According to r²SCAN, a free-standing 1.17 nm thick (010) film of NiSi (Pnma) (7 atomic layers, with 3.5 F atoms/nm² adsorbed in an ordered layer on the top face) has a relaxed interlayer spacing (layers 1 and 2 from the top) of 1.518 Å, a relaxed interlayer spacing (layers 2 and 3 from the top) of 1.656 Å and a relaxed interlayer spacing (layers 3 and 4 from the top) of 1.655 Å.

According to HSE06 on r2SCAN+rVV10 geometries, ZrO2 (polar orthorhombic, Pca2_1) with Y on 6.25% of cation sites and O-site vacancies of which 1.56% of O sites are compensating and 3.12% uncompensated (σ = 0, Zr30Y2O61 SQS (one configuration), lowest path found for P reversal of 32 f.u., no constraint on the path) (remark: the saddle is unconfirmed) has a calculated band gap (at the transition state) of 1.8 eV.

According to B2GP-PLYP-D3(BJ)//ωB97X-D3(BJ), gaseous BF2(OH2) (name: aquadifluoroboron) (remark: not checked against measurements) has a vertical ionization energy of 8.12 eV, an adiabatic ionization energy of 5.70 eV, a vertical electron affinity of 0.09 eV, an adiabatic electron affinity (the anion is in loosely held pieces) of 1.48 eV and an anion vertical detachment energy (the anion is in loosely held pieces) of 2.24 eV.

At the B3LYP-D4/C-PCM level, the fifth intermediate in the aqueous cleavage of the Si-N bond of Si(NH2)2F-NHSiH3 (a cluster model of silicon nitride) by water (helped by H3PO4) (3 further explicit waters, etchant at 1 mol/L, associative path; at this point: adduct) shows a Si-N distance (bond to the leaving group) of 1.714 Å, a Si-O distance (new bond) of 1.651 Å and an angle between the new bond and the bond to the leaving group of 127 degrees.

At the PBEsol on r2SCAN+rVV10 geometries level, a shorted capacitor of wurtzite Al0.67Sc0.33N (0001) between B-ended ZrB2(0001) electrodes (8 cation planes thick, ordered alloy with zigzag chains of the rarer cation, AlB2-type ZrB2 strained to fit the film, abrupt single-domain model) (remark: not checked against measurements) shows an out-of-plane electric field in the film (negative if it opposes the polarization) of 5.9 MV/cm.

According to ωB97M-V without VV10//ωB97X-D3(BJ), gaseous Ni(OMe)2 (name: dimethoxonickel) (remark: not checked against measurements) has a mean static electronic polarizability of 10.0 Å³.

At the r2SCAN+rVV10 level, HfO2:(Gd,F) in the polar Pca2₁ phase, 3.12% cation-site Gd and 1.56% anion-site F (cell and ions relaxed to zero stress, single Hf31GdO63F SQS cell, single-domain state, 1 along the long axis, 3 along P measured from the fluorite phase) (remark: not checked against measurements) shows an elastic constant C11 of 402 GPa, an elastic constant C22 of 411 GPa, an elastic constant C33 of 399 GPa, an elastic constant C23 of 134 GPa, an elastic constant C13 of 118 GPa and an elastic constant C12 of 157 GPa.

At the DD-r2SCAN level, a vacancy of O in cubic Y2O3 (Ia-3) (net spin 0 μB at charge +2 and 1 μB at charge +1) (remark: the host also self-traps holes; such barriers missed their lab check, and real ones can be far lower) shows a classical capture barrier from the configuration-coordinate curves (hole capture at charge +1) of 1.89 eV and a Marcus capture barrier (hole capture at charge +1) of 1.56 eV.

At the transition-state theory on RPBE//r2SCAN+rVV10 level, the reaction BCl3(g) + H* → BCl2* + HCl(g) (exchange with a surface group; the two bonds swap partners) at a surface Ge atom next to Ge on Si(001)-(2×1):H (surface supercell of 2.36 nm²) (remark: not checked against measurements) shows a log10 of the rate of crossing the barrier in s⁻¹ (from the gas at 1 Torr, per free site, 400 °C) of -11.8, a log10 of the rate of crossing the barrier in s⁻¹ (from the gas at 1 Torr, per free site, 600 °C) of -8.5, a log10 of the rate of crossing the barrier in s⁻¹ (from the gas at 1 Torr, per free site, 800 °C) of -6.3 and a log10 of the rate of crossing the barrier in s⁻¹ (from the gas at 1 Torr, per free site, 1000 °C) of -4.9.

According to r2SCAN+rVV10, the band of the Sb-H stretch of SbH2 bonded to Ge (2 modes per cell) at the reacting site after the step SbH3(g) → SbH2* + H* (at the two atoms of one dimer (bare Ge and bare Ge)) on otherwise H-covered Si(001)-2×1 (2.4 nm² cell) (remark: the product may have lower forms) has a harmonic wavenumber (intensity-weighted mean) of 1930 cm-1, an anharmonic wavenumber (Morse estimate) of 1857 cm-1 and a harmonic wavenumber with D in place of H of 1370 cm-1.

According to r2SCAN+rVV10, rock-salt Al0.75Sc0.25N with 12.5% Ge substitution and 4.17% compensating cation vacancies (both per cation site) (fully relaxed Al28Sc12Ge6N48 supercell, one special quasi-random structure) (remark: this method missed its lab check) has an energy relative to the wurtzite phase of 182.0 meV per formula unit.

At the rev-vdW-DF2//r2SCAN+rVV10 level, the reaction O-H* + SiMe3(NMe2) → O-SiMe3* + HNMe2 (SiMe3(NMe2) = (dimethylamino)trimethylsilane) on β-Si3N4(0001) with mixed OH/NH termination (6.0 and 6.0 groups per nm², respectively) (supercell area of 1.50 nm²) (remark: r2SCAN+rVV10 missed its lab check on barriers; a higher saddle may lie on the way; the saddle covers only part of the step; the slab has a lower form) shows an activation barrier (from the adsorbed state) of 0.68 eV and a transition-state energy (relative to the separated reactants) of -0.23 eV.

According to transition-state theory on RPBE//r2SCAN+rVV10, the reaction SiH2Cl2 → SiH2Cl* + Cl* (dissociative adsorption) on clean copper (111) surface (surface supercell of 0.88 nm²) (remark: r2SCAN+rVV10 missed its lab check on barriers) has a log10 of the rate of crossing the barrier in s⁻¹ (from the gas at 1 Torr, per free site, 100 °C) of -13.8, a log10 of the rate of crossing the barrier in s⁻¹ (from the gas at 1 Torr, per free site, 200 °C) of -10.6, a log10 of the rate of crossing the barrier in s⁻¹ (from the gas at 1 Torr, per free site, 300 °C) of -8.5 and a log10 of the rate of crossing the barrier in s⁻¹ (from the gas at 1 Torr, per free site, 400 °C) of -7.0.

According to DD-PBE0 on HSE06 geometries, a C–P defect pair (C_i–P_Si) in 4H-carborundum (4H polytype, charge +1, spin 1, on the hexagonal site of Si, about Cs symmetry, nucleus: C with 4 Si at 1.85 to 1.89 Å, 2.73 Å from the atom with the most spin, mean of 2 alike) has an isotropic ¹³C hyperfine coupling a of 15.3 MHz, an axial ¹³C hyperfine coupling b (A∥ = a + 2b) of 2.01 MHz and a net spin on the atom (in its Voronoi cell) of 0.039 electrons.

According to r2SCAN+rVV10, a surface O atom (bonded to 2 Ru, and to Ti of the adsorbate; 0.5 Å above the adsorbate-free surface's top heavy atom) beside intact adsorbed TiI4 on (0001) face of ruthenium with 25% of its hcp hollows filled by oxygen in a 2×2 superstructure (surface coverage 0.99 nm⁻²) (remark: partly dissociated, with a bond stretched by over 18%; at best metastable, as a reacted form is lower; a bond of the surface opens) has a shortest bond length O-Ru of 2.13 Å, a longest bond length O-Ru of 2.20 Å and a bond length O-Ti (to the adsorbate) of 1.77 Å.

According to DD-r2SCAN, a Br-for-O substitution (BrO) in alpha-aluminum(III) oxide (total magnetic moment 1 μB for q = +2 and 0 μB for q = +1, metastable configuration at q = +2) (remark: one charge is never the lowest (negative U); the carrier changes its orbital on the way; one vibration describes it poorly; from an extrapolated curve; such barriers missed their lab check, and real ones can be far lower) has a classical capture barrier from the configuration-coordinate curves (hole capture at charge +1) of 0.01 eV.

At the HSE06 + transition-state theory with r2SCAN prefactors level, V_O filled by two H in low-density amorphous InGaZnO4 (mass density 4.75 g/cm³) (averaged over sites) (remark: a learned potential made the glass; not checked against measurements; a larger cell would probably lower r2SCAN's barrier at some sites) shows a log10 of the lowest-barrier hop's rate per second (charge 0, from two H on metals to one H on metal and a hydroxyl, at 100 °C) of -4.2, a log10 of the lowest-barrier hop's rate per second (charge 0, from two H on metals to one H on metal and a hydroxyl, at 250 °C) of 0.8 and a log10 of the lowest-barrier hop's rate per second (charge 0, from two H on metals to one H on metal and a hydroxyl, at 400 °C) of 3.6.

According to ωB97M(2)//PBE0-D3(BJ), the gas-phase reaction CdCl → Cd + Cl has a bond dissociation enthalpy at 298 K of 188.7 kJ/mol.

At the LAK on r2SCAN geometries level, an O atom (bonded to 1 In and 3 Zn; 3.07 Å from the defect) at an O vacancy (charge 0; the missing O was bonded to 2 In and 2 Zn; nearest metals Zn at 1.6 Å, In at 2.0 Å, Zn at 2.2 Å, In at 2.6 Å and Zn at 2.7 Å) in amorphous In-Zn oxide (In:Zn = 1:3) (remark: such values missed their lab check; a learned potential made the glass; it may ionize in a larger cell) shows a quadrupole coupling C_Q of ¹⁷O of 0.98 MHz.

According to ωB97M-V//ωB97X-D3(BJ), bond cleavage in gaseous TaClBr2⁻ yielding TaBr2⁻ and a neutral Cl atom (remark: not checked against measurements; a ground state's spin is unsure) has a dissociation energy at 0 K of 4.53 eV.

At the r²SCAN level, HfO2 (hafnium(IV) oxide) (P2_1/c) (baddeleyite-type, a < b < c setting, β = 100°, fully relaxed uniaxial tension in the [010] direction) shows a distance between the Hf-O neighbours that the load stretches most (at 0% tensile strain) of 2.231 Å, a distance between the Hf-O neighbours that the load stretches most (at 1% tensile strain) of 2.238 Å, a distance between the Hf-O neighbours that the load stretches most (at 2.5% tensile strain) of 2.250 Å, a distance between the Hf-O neighbours that the load stretches most (at 5% tensile strain) of 2.281 Å, a distance between the Hf-O neighbours that the load stretches most (at 7.5% tensile strain) of 2.330 Å and a distance between the Hf-O neighbours that the load stretches most (at 8.8% tensile strain) of 2.372 Å.

According to vdW-DF2, MoOCl4 on Ir(111) bearing a (2×2) quarter layer of O at fcc sites (adsorbed without dissociation, 0.98/nm²) (remark: at best metastable, as a reacted form is lower in r2SCAN+rVV10) has a shortest bond from adsorbate Mo to surface O of 2.16 Å.

According to r2SCAN+rVV10, a wurtzite GaN(0001) thin-film capacitor with its top and bottom Mo(110) electrodes shorted together (8 cation planes thick, bcc Mo strained to fit the film, abrupt single-domain model, planes counted from the interface that the polarization points away from) (remark: not checked against measurements) has a mean cation Bader charge in cation plane 1 of 1.57 e, a mean cation Bader charge in cation plane 2 of 1.62 e, a mean cation Bader charge in cation plane 3 of 1.62 e, a mean cation Bader charge in cation plane 4 of 1.62 e, a mean cation Bader charge in cation plane 5 of 1.62 e and a mean cation Bader charge in cation plane 6 of 1.62 e.

According to ωB97M-V//PBE0-D3(BJ), the gas-phase reaction CuCl(SMe2) → CuCl + Me2S (remark: this method missed its lab check) has a bond dissociation enthalpy at 298 K of 161.9 kJ/mol, a Gibbs energy of reaction at 298 K and 1 bar of 120 kJ/mol, a Gibbs energy of reaction at 500 K and 1 bar of 90 kJ/mol and a Gibbs energy of reaction at 700 K and 1 bar of 61 kJ/mol.

According to r2SCAN+rVV10, the reaction HCl(g) → HCl(surface, split or whole) on clean (100) surface of MgO following HCl adsorption to a coverage of 8.5 molecules/nm² (cell area 1.41 nm²) (remark: not checked against measurements; a rebuilt layer, which a real surface needn't reach) has a mean reaction energy (from zero up to this coverage) of -1.31 eV and a mean reaction energy (from 5.7 per nm² up to this coverage) of -1.13 eV.

According to r2SCAN+rVV10 with HSE06 band edges, Cl on Te's site in ZnTe (F-43m) (with the pure elements as reservoirs) (remark: not checked against measurements) has a formation energy with Fermi level in mid gap of 0.01 eV and a most stable charge with Fermi level in mid gap of 1 e.

At the GGA-PBEsol level, a random distribution of Ir on the Al sublattice of IrAl intermetallic (Pm-3m) (12% of Al sites, equivalent to 6.1 per 100 total lattice sites) (remark: a cell changed shape, which a film might not allow) shows a shortest distance from Al to the nearest Al of 2.71 Å, a shortest distance from Al to the nearest Ir of 2.44 Å and a shortest distance from Ir to the nearest Ir of 2.55 Å.

At the optB88-vdW//PBE0-D3(BJ) level, the gas-phase reaction SiH3OCH(CH2N(CH3)2)(CH3) → CH3N(CH3)CH2C(CH3)O + SiH4 (remark: not checked against measurements) shows a reaction enthalpy at 298 K of 134.5 kJ/mol.

According to rev-vdW-DF2, a 2-atom Al cluster on bare GaN(10-10) (lowest form found, unreacted with the surface) (remark: the same calculation in r2SCAN+rVV10 missed its lab check) has a binding energy per atom against isolated adatoms (positive if bound) of 0.30 eV, an energy to detach one atom as an isolated adatom of 0.60 eV, an energy per atom relative to the bulk metal of 0.15 eV and a binding energy per atom against free atoms (positive if bound) of 3.20 eV.

At the transition-state theory on HSE06-D3(BJ)//r2SCAN+rVV10 level, the reaction [C4H9O3P]H* + RuCp2 → [C4H9O3P]Ru(C5H5)* + CpH (RuCp2 = bis(cyclopentadienyl)ruthenium) at a full inhibitor layer of butylphosphonic acid (bound by BuPO3H2 + OH* → PC4H10O3* + H2O; 3.4 per nm²) on non-crystalline SiO2 with 4.1 surface OH groups per square nanometer (1.45 nm² periodic slab, gas held at 10 Pa) (remark: not checked against measurements; one patch of a glass that a learned potential made; the slab has a lower form; with estimated vibrations) shows a log10 of the net rate per site in s⁻¹, ignoring competing reactions (150 °C) of -25.3, a log10 of the net rate per site in s⁻¹, ignoring competing reactions (250 °C) of -20.6 and a log10 of the net rate per site in s⁻¹, ignoring competing reactions (350 °C) of -17.4.

According to LAK on r2SCAN geometries, a Ga atom (bonded to 4 O at 1.82 to 1.87 Å) in amorphous mixed oxide of indium, gallium and zinc in the atomic proportions 2:1:1 (quenched structure 4, no defects) (remark: such values missed their lab check; a learned potential made the glass) has a quadrupole coupling C_Q of ⁷¹Ga of 9.7 MHz.

According to HSE06+rVV10 on r2SCAN+rVV10 geometries, one W atom on a perfect, vacancy-free 1H-WS2 ML sheet (freestanding) (adatom at its adsorption site, supercell with 81 sheet atoms) has a highest filled level relative to the vacuum (on the atom's side) of -4.87 eV and a lowest empty level relative to the vacuum (on the atom's side) of -3.95 eV.